DFT results

formula, space group, observed, functional, remark, result
β-calcium pentafluoroaluminate, -, -, r2SCAN meta-GGA, -, phonon cut-off frequency ν_max 765 cm^-1; zone-center wavenumber ν_LO of the highest longitudinal mode 765 cm^-1; centroid of the phonon DOS 325 cm^-1; first-moment Debye temperature 623 K; widest phononic band gap 29 cm^-1; zero-point energy 60.4 meV atom⁻¹
SrGeSe₂, "C2/c, monoclinic", -, r²SCAN+rVV10, -, phonon cut-off frequency ν_max 220 cm^-1; zone-center wavenumber ν_LO of the highest longitudinal mode 220 cm^-1; centroid of the phonon DOS 118 cm^-1; first-moment Debye temperature 226 K; widest phononic band gap 0 cm^-1; zero-point energy 21.9 meV atom⁻¹
Cu2CdSnTe4, I-42m, -, r²SCAN+rVV10, "may be too low, without LO-TO splitting", phonon cut-off frequency ν_max 196 cm^-1
strontium niobium vanadium oxide Sr₂NbVO₆, "I4/m, tetragonal", -, r²SCAN+U, -, phonon cut-off frequency ν_max 806 cm^-1; centroid of the phonon DOS 326 cm^-1; first-moment Debye temperature 626 K; widest phononic band gap 81 cm^-1; zero-point energy 60.7 meV atom⁻¹; c_V(298 K) 0.477 J/(g K)
BaVTeO₆, "P-31c, trigonal", -, r2SCAN meta-GGA, -, phonon cut-off frequency ν_max 720 cm^-1; centroid of the phonon DOS 367 cm^-1; first-moment Debye temperature 705 K; widest phononic band gap 25 cm^-1; zero-point energy 68.3 meV atom⁻¹; c_V(298 K) 0.408 J/(g K)
zinc iron fluoride ZnFeF₄, "Cmmm, orthorhombic", -, r²SCAN+U, -, phonon cut-off frequency ν_max 532 cm^-1; zone-center wavenumber ν_LO of the highest longitudinal mode 529 cm^-1; centroid of the phonon DOS 257 cm^-1; first-moment Debye temperature 492 K; widest phononic band gap 0 cm^-1; zero-point energy 47.7 meV atom⁻¹
barium hafnium zirconium nitride Ba₂HfZrN₄, "P4mm, tetragonal", -, r2SCAN meta-GGA, -, phonon cut-off frequency ν_max 751 cm^-1; zone-center wavenumber ν_LO of the highest longitudinal mode 746 cm^-1; centroid of the phonon DOS 287 cm^-1; first-moment Debye temperature 551 K; widest phononic band gap 0 cm^-1; zero-point energy 53.4 meV atom⁻¹
SrRh₂(P₂O₇)₂, "P-1, triclinic", -, r2SCAN meta-GGA, -, phonon cut-off frequency ν_max 1240 cm^-1; zone-center wavenumber ν_LO of the highest longitudinal mode 1230 cm^-1; centroid of the phonon DOS 508 cm^-1; first-moment Debye temperature 974 K; widest phononic band gap 158 cm^-1; zero-point energy 94.4 meV atom⁻¹
Rb₂LiPO₄, "Cmc2₁, orthorhombic", -, r2SCAN meta-GGA, -, phonon cut-off frequency ν_max 1092 cm^-1; zone-center wavenumber ν_LO of the highest longitudinal mode 1091 cm^-1; centroid of the phonon DOS 390 cm^-1; first-moment Debye temperature 748 K; widest phononic band gap 303 cm^-1; zero-point energy 72.5 meV atom⁻¹
cobalt rhodium oxide Co₅RhO₈, "R-3m, rhombohedral", -, r²SCAN+U, -, phonon cut-off frequency ν_max 698 cm^-1; zone-center wavenumber ν_LO of the highest longitudinal mode 688 cm^-1; centroid of the phonon DOS 423 cm^-1; first-moment Debye temperature 811 K; widest phononic band gap 0 cm^-1; zero-point energy 78.6 meV atom⁻¹
Zn2SnTe4, P-42m, -, r²SCAN+rVV10, "may be too low, without LO-TO splitting", phonon cut-off frequency ν_max 209 cm^-1
lanthanum bismuth nickel oxide La₂BiNiO₆, "P2₁/c, monoclinic", -, r²SCAN+U, "may be too low, without LO-TO splitting", phonon cut-off frequency ν_max 532 cm^-1
niobium silicide Nb₃Si, "I-4, tetragonal", "Nb3Si (A15, Pm-3n): Debye temperature 310 K", r2SCAN meta-GGA, -, phonon cut-off frequency ν_max 403 cm^-1; centroid of the phonon DOS 210 cm^-1; first-moment Debye temperature 403 K; widest phononic band gap 89 cm^-1; zero-point energy 39.1 meV atom⁻¹; c_V(298 K) 0.294 J/(g K)
SrRhTeO₆, "P312, trigonal", -, r2SCAN meta-GGA, -, phonon cut-off frequency ν_max 700 cm^-1; zone-center wavenumber ν_LO of the highest longitudinal mode 696 cm^-1; centroid of the phonon DOS 373 cm^-1; first-moment Debye temperature 716 K; widest phononic band gap 98 cm^-1; zero-point energy 69.4 meV atom⁻¹
La₃GeS₆, "Cmc2₁, orthorhombic", -, r²SCAN+rVV10, "has imaginary modes; may be too low, without LO-TO splitting", phonon cut-off frequency ν_max 333 cm^-1
silver copper iodide Ag₃CuI₄, "I-42m, tetragonal", -, r²SCAN+rVV10, -, phonon cut-off frequency ν_max 145 cm^-1; zone-center wavenumber ν_LO of the highest longitudinal mode 145 cm^-1; centroid of the phonon DOS 84 cm^-1; first-moment Debye temperature 160 K; widest phononic band gap 8 cm^-1; zero-point energy 15.6 meV atom⁻¹
caesium selenocyanate, "Pnma, orthorhombic", -, r²SCAN+rVV10, -, phonon cut-off frequency ν_max 2107 cm^-1; zone-center wavenumber ν_LO of the highest longitudinal mode 2107 cm^-1; centroid of the phonon DOS 349 cm^-1; first-moment Debye temperature 670 K; widest phononic band gap 1483 cm^-1; zero-point energy 64.9 meV atom⁻¹
CaGaAs, Pnma, -, r2SCAN meta-GGA, "has imaginary modes; may be too low, without LO-TO splitting", phonon cut-off frequency ν_max 245 cm^-1
cesium palladium telluride CsPdTe, "C2/m, monoclinic", -, r²SCAN+rVV10, -, phonon cut-off frequency ν_max 233 cm^-1; centroid of the phonon DOS 90 cm^-1; first-moment Debye temperature 172 K; widest phononic band gap 27 cm^-1; zero-point energy 16.7 meV atom⁻¹; c_V(298 K) 0.200 J/(g K)
NaTiO(AsO₄), "P2₁/c, monoclinic", -, r2SCAN meta-GGA, -, phonon cut-off frequency ν_max 956 cm^-1; centroid of the phonon DOS 388 cm^-1; first-moment Debye temperature 744 K; widest phononic band gap 65 cm^-1; zero-point energy 72.1 meV atom⁻¹; c_V(298 K) 0.653 J/(g K)
Ba₃V₂O₃S₄, "P6₃, hexagonal", -, r2SCAN meta-GGA, -, phonon cut-off frequency ν_max 857 cm^-1; zone-center wavenumber ν_LO of the highest longitudinal mode 853 cm^-1; centroid of the phonon DOS 245 cm^-1; first-moment Debye temperature 471 K; widest phononic band gap 320 cm^-1; zero-point energy 45.6 meV atom⁻¹
kyanite-type Al₂GeO₅, -, -, r2SCAN meta-GGA, -, phonon cut-off frequency ν_max 934 cm^-1; zone-center wavenumber ν_LO of the highest longitudinal mode 934 cm^-1; centroid of the phonon DOS 479 cm^-1; first-moment Debye temperature 919 K; widest phononic band gap 0 cm^-1; zero-point energy 89.1 meV atom⁻¹
BaZnOSe, P3m1, -, r2SCAN meta-GGA, -, phonon cut-off frequency ν_max 592 cm^-1; zone-center wavenumber ν_LO of the highest longitudinal mode 591 cm^-1; centroid of the phonon DOS 182 cm^-1; first-moment Debye temperature 349 K; widest phononic band gap 130 cm^-1; zero-point energy 33.8 meV atom⁻¹
silver aluminum chromium selenide AgAlCr₄Se₈, "F-43m, cubic", -, r2SCAN meta-GGA, -, phonon cut-off frequency ν_max 331 cm^-1; zone-center wavenumber ν_LO of the highest longitudinal mode 330 cm^-1; centroid of the phonon DOS 182 cm^-1; first-moment Debye temperature 348 K; widest phononic band gap 22 cm^-1; zero-point energy 33.8 meV atom⁻¹
Sr3Se2S, P-3m1, -, r²SCAN+rVV10, -, phonon cut-off frequency ν_max 265 cm^-1; zone-center wavenumber ν_LO of the highest longitudinal mode 265 cm^-1; centroid of the phonon DOS 134 cm^-1; first-moment Debye temperature 257 K; widest phononic band gap 0 cm^-1; zero-point energy 24.9 meV atom⁻¹
Cs2TiCl6, Fm-3m, -, r²SCAN+rVV10, -, phonon cut-off frequency ν_max 377 cm^-1; zone-center wavenumber ν_LO of the highest longitudinal mode 376 cm^-1; centroid of the phonon DOS 151 cm^-1; first-moment Debye temperature 290 K; widest phononic band gap 57 cm^-1; zero-point energy 28.1 meV atom⁻¹
Li₁₀B₁₄O₂₅Cl₂, "F23, cubic", -, r2SCAN meta-GGA, -, phonon cut-off frequency ν_max 1425 cm^-1; zone-center wavenumber ν_LO of the highest longitudinal mode 1425 cm^-1; centroid of the phonon DOS 607 cm^-1; first-moment Debye temperature 1164 K; widest phononic band gap 47 cm^-1; zero-point energy 112.8 meV atom⁻¹
GeSe₂F₅, "C2/m, monoclinic", -, r²SCAN+rVV10, "has imaginary modes; may be too low, without LO-TO splitting", phonon cut-off frequency ν_max 714 cm^-1
silver gold sulfide AgAuS₄, "P2/c, monoclinic", -, r2SCAN meta-GGA, -, phonon cut-off frequency ν_max 480 cm^-1; zone-center wavenumber ν_LO of the highest longitudinal mode 480 cm^-1; centroid of the phonon DOS 203 cm^-1; first-moment Debye temperature 389 K; widest phononic band gap 115 cm^-1; zero-point energy 37.7 meV atom⁻¹
calcium platinum scandium oxide Ca₂PtScO₆, "P2₁/c, monoclinic", -, r2SCAN meta-GGA, "may be too low, without LO-TO splitting", phonon cut-off frequency ν_max 739 cm^-1
ScAsS₃, "Pnma, orthorhombic", -, r²SCAN+rVV10, -, phonon cut-off frequency ν_max 389 cm^-1; centroid of the phonon DOS 217 cm^-1; first-moment Debye temperature 416 K; widest phononic band gap 0 cm^-1; zero-point energy 40.3 meV atom⁻¹; c_V(298 K) 0.520 J/(g K)
calcium copper fluoride Ca₂CuF₆, "Cmce, orthorhombic", -, r2SCAN meta-GGA, -, phonon cut-off frequency ν_max 562 cm^-1; zone-center wavenumber ν_LO of the highest longitudinal mode 561 cm^-1; centroid of the phonon DOS 264 cm^-1; first-moment Debye temperature 507 K; widest phononic band gap 34 cm^-1; zero-point energy 49.1 meV atom⁻¹